Calculated properties

* Y₆AsPS₄ (C2/m): LDA (remark: doubtful: it includes the strain energy of another functional's geometry) mixing energy relative to Y₃AsS₂ and Y₃PS₂ in the P3̄m1 structure 1.047 meV per atom
* Rb2PbSb2 (Ibam): vdW-DF-C09 (remark: doubtful: the gap is so narrow that the bands may be crossed or inverted) calculated minimum direct energy gap 0.103 eV
* BaCdTiSe₄ (P4/nbm), on the lattice of BaZnTiSe4: DD-r²SCANH calculated VBM–CBM gap 2.83 eV
* ordered Sc₀.₅Ga₀.₂₅Al₀.₂₅N (I4̄): SCAN hole effective mass (harmonic mean over directions) 2.591 m0